Calculated properties

When an O atom (bonded to 1 Ga and 3 Zn; 3.48 Å from the defect) at an O vacancy holding one H (charge +1; as H on metal; the missing O was bonded to 3 In and 1 Zn; nearest metals Zn at 2.1 Å, In at 2.1 Å, In at 2.6 Å, In at 2.8 Å and Ga at 3.0 Å) in amorphous InGaZnO₄ is calculated with r2SCAN (remark: not checked against measurements; a learned potential made the glass; the structure isn't a minimum in HSE06; without the cell's charged background, about 0.2 eV higher per unit of positive charge; with the core hole its sign may differ), the initial-state O 1s core-level shift (CLS) from the mean O binding energy in the defect-free film is 0.29 eV and the defect-induced initial-state shift in the O 1s binding energy of the same atom is 0.03 eV. We ran r2SCAN on an O atom (bonded to 4 In; 3.95 Å from the defect) at an O vacancy holding two H (charge +2; as one H on metal and a hydroxyl; the missing O was bonded to 1 In, 1 Ga and 2 Zn; nearest metals Ga at 1.8 Å, Zn at 2.1 Å, In at 2.5 Å, Zn at 2.9 Å and Zn at 3.5 Å) in amorphous oxide with a metal composition of In:Ga:Zn = 4:2:3 (remark: not checked against measurements; a learned potential made the glass; without the cell's charged background, about 0.2 eV higher per unit of positive charge; with the core hole its sign may differ) and found that its initial-state O 1s core-level shift (CLS) from the mean O binding energy in the defect-free film is -0.43 eV and its defect-induced initial-state shift in the O 1s binding energy of the same atom is 0.03 eV.